First-principles data

SiO2/Si(001), Si dangling bond (backed by three Si, a centre of the Pb family) near the interface, 0.9 Å into the Si from interface 1, total charge 0, reaction: Si-H + H2O → Si-OH + H2
functional: r2SCAN + harmonic transition-state theory
remark: one path at one site in one model; the reactants have a lower arrangement; only H's modes are counted; no tunnelling; not checked against measurements
kinetic isotope effect on the forward rate, hydrogen over deuterium (at 125 °C): 4.1
kinetic isotope effect on the forward rate, hydrogen over deuterium (at 400 °C): 2.5